Computed values

CoHf4P in P4/mcc, no. 124 / r²SCAN / mean phonon frequency (Hf): 111 cm-1 / mean phonon frequency (Co): 174 cm-1 / mean phonon frequency (P): 260 cm-1
CdK2Sb2Sr in Pmc2_1, no. 26 / HSE06 + spin-orbit coupling / undoped carriers of each sign (600 K): 1.1e+16 per cm³ / undoped carriers of each sign (900 K): 2.5e+17 per cm³
CaO10S3 in P2_1/c, no. 14, mobile electrons / HSE06 + spin-orbit coupling / highest power factor over relaxation time (300 K): 3.3 ×10¹⁰ W/(m K² s) / highest power factor over relaxation time (600 K): 5.7 ×10¹⁰ W/(m K² s) / highest power factor over relaxation time (900 K): 5.9 ×10¹⁰ W/(m K² s)
Bi3InSe6 in R3m, no. 160 / r²SCAN and r²SCAN+rVV10 (remark: signs depend on the cell's orientation) / Pockels coefficient (r33): -2.14 pm/V / Pockels coefficient (r22): -1.43 pm/V / Pockels coefficient (r51): 1.25 pm/V / Pockels coefficient (r13): -0.03 pm/V